P2Se2O9 (space group No. 9) by r2SCAN => nearest-neighbour P–O distance 1.50 angstrom, nearest-neighbour Se–O distance 1.78 angstrom
FeNiP (space group P-62m) by r2SCAN => nearest-neighbour Ni–P distance 2.20 angstrom, nearest-neighbour Fe–P distance 2.36 angstrom
tantalum(V) oxide (Ta2O5) (space group No. 5) by r2SCAN => nearest-neighbour Ta–O distance 1.89 angstrom
LuSeI (space group No. 59) by r2SCAN+rVV10 => nearest-neighbour Lu–Se distance 2.77 angstrom, nearest-neighbour Lu–I distance 2.97 angstrom
SrPt5 (space group No. 191) by r2SCAN => Pt–Pt nearest-neighbor distance 2.69 angstrom, nearest-neighbour Sr–Pt distance 3.15 angstrom
Cu5Cr2O10 (space group No. 2) by r2SCAN => nearest-neighbour Cr–O distance 1.62 angstrom, nearest-neighbour Cu–O distance 1.89 angstrom
Ag2CdSnS4 (space group No. 7) by r2SCAN+rVV10 => nearest-neighbour Sn–S distance 2.41 angstrom, nearest-neighbour Ag–S distance 2.52 angstrom, nearest-neighbour Cd–S distance 2.52 angstrom
InBrF (space group C2/m) by r2SCAN+rVV10 => nearest-neighbour In–F distance 2.12 angstrom, nearest-neighbour In–Br distance 2.69 angstrom
K2Tl2Se2S (space group C2/m) by r2SCAN+rVV10 => nearest-neighbour Tl–S distance 2.65 angstrom, nearest-neighbour Tl–Se distance 2.86 angstrom, nearest-neighbour K–S distance 3.14 angstrom
distrontium rhodate (Sr2RhO4) (space group No. 142) by r2SCAN => nearest-neighbour Rh–O distance 1.96 angstrom, nearest-neighbour Sr–O distance 2.46 angstrom
Y3Ir2 (space group No. 140) by r2SCAN => nearest-neighbour Y–Ir distance 2.71 angstrom
Ba5In5O12 (space group No. 2) by r2SCAN => nearest-neighbour In–O distance 2.08 angstrom, nearest-neighbour Ba–O distance 2.63 angstrom
AsPO4 (space group No. 62) by r2SCAN+rVV10 => nearest-neighbour P–O distance 1.48 angstrom, nearest-neighbour As–O distance 1.81 angstrom
yttrium cyanamide (Y2(CN2)3) (space group No. 12) by r2SCAN => nearest-neighbour C–N distance 1.21 angstrom, nearest-neighbour Y–N distance 2.34 angstrom
Ba5CrN5 (space group No. 12) by r2SCAN+rVV10 => nearest-neighbour Cr–N distance 1.74 angstrom, nearest-neighbour Ba–N distance 2.60 angstrom
rock-salt tantalum monocarbide by r2SCAN => nearest-neighbour Ta–C distance 2.23 angstrom